First-principles data

LAK ΔSCF on r2SCAN geometries gives an O atom (neighbours Ga at 1.88 Å (which has 4 O), Ga at 1.92 Å (3 O), Zn at 1.98 Å (4 O), Zn at 2.19 Å (4 O); 2.12 Å from the defect) at an O vacancy (charge 0; the missing O was bonded to 1 In, 1 Ga and 1 Zn; nearest metals Ga at 1.5 Å, Zn at 1.8 Å, In at 1.8 Å, In at 3.4 Å and Zn at 3.4 Å) in amorphous InGaZnO4 quenched at 3 K/ps (remark: not checked against measurements; a learned potential made the glass) an O 1s chemical shift in binding energy, referenced to the average of all O sites in the defect-free film of 0.27 eV.